Calculated properties

wurtzite GaN [P63mc], Rh on Ga's site, net spin 1 μB at charge +1 and 2 μB at charge 0; HSE (remark: such energies were too low in their lab check); vertical PL energy, conduction band electron captured by the defect at q = +1 1.15 eV; vertical defect-to-conduction-band transition energy, initial charge 0 2.36 eV; vertical emission energy for recombination of a valence band hole with the defect in charge state 0 0.85 eV; vertical optical transition energy for hole ionization at q = +1 2.06 eV
monoclinic hafnium oxide [No. 14], (v(O) + F(O)) complex, O sites: CN = 4 to Hf, d_avg = 2.20 Å, and CN = 3 to Hf, d_avg = 2.08 Å, M = 1 μB (q = +2), 0 μB (q = +1), metastable at q = +2; r²SCAN (remark: the pair isn't bound at some charges; the host also self-traps holes; such energies were too low in their lab check); vertical emission energy for recombination of a valence band hole with the defect in charge state +1 1.75 eV; vertical optical transition energy for hole ionization at q = +2 3.62 eV
diamond cubic silicon [No. 227], (v(Si) + Al(Si)) complex, overall spin moment 1 μB when the defect charge is 0, 2 μB when it is -1; HSE (remark: the spin is unsure; such energies were too low in their lab check); vertical PL energy, conduction band electron captured by the defect at q = 0 0.65 eV; vertical defect-to-conduction-band transition energy, initial charge -1 0.78 eV; vertical emission energy for recombination of a valence band hole with the defect in charge state -1 0.36 eV; vertical optical transition energy for hole ionization at q = 0 0.49 eV
β-Si3N4 [P63/m], Mg on Si's site, net spin 2 μB at charge 0 and 1 μB at charge -1; DD-r2SCAN (remark: such values missed their lab check); vertical PL energy, conduction band electron captured by the defect at q = 0 4.90 eV; vertical optical transition energy for hole ionization at q = 0 2.05 eV
4H-SiC [P63mc], interstitial Ag, net spin 1 μB at charge 0 and 0 μB at charge -1, in a metastable form at charge -1; HSE (remark: one charge is never the lowest (negative U); such energies were too low in their lab check); vertical PL energy, conduction band electron captured by the defect at q = 0 0.13 eV; vertical defect-to-conduction-band transition energy, initial charge -1 1.05 eV; vertical emission energy for recombination of a valence band hole with the defect in charge state -1 2.09 eV; vertical optical transition energy for hole ionization at q = 0 3.01 eV
β-gallium oxide, Cr(Ga) defect, Ga site type: 4 × O at mean 1.84 Å, spin polarization 0 μB at q = +3 and 1 μB at q = +2; HSE (remark: such energies were too low in their lab check); vertical PL energy, conduction band electron captured by the defect at q = +3 2.70 eV
monoclinic ZrO2 [P21/c], Os on Zr's site, net spin 3 μB at charge +1 and 2 μB at charge 0; HISS (remark: such values missed their lab check); vertical PL energy, conduction band electron captured by the defect at q = +1 2.05 eV; vertical defect-to-conduction-band transition energy, initial charge 0 3.91 eV
quartz (silica) [No. 154], (H(i) + C(O)) complex, overall spin moment 1 μB when the defect charge is 0, 0 μB when it is -1; r²SCAN (remark: such energies were too low in their lab check); vertical PL energy, conduction band electron captured by the defect at q = 0 1.14 eV; vertical defect-to-conduction-band transition energy, initial charge -1 3.44 eV; vertical emission energy for recombination of a valence band hole with the defect in charge state -1 3.16 eV; vertical optical transition energy for hole ionization at q = 0 5.47 eV
sapphire (alumina), Ca(Al) defect, overall spin moment 2 μB when the defect charge is +1, 1 μB when it is 0; HISS (remark: such values missed their lab check); vertical PL energy, conduction band electron captured by the defect at q = +1 6.49 eV; vertical optical transition energy for hole ionization at q = +1 2.96 eV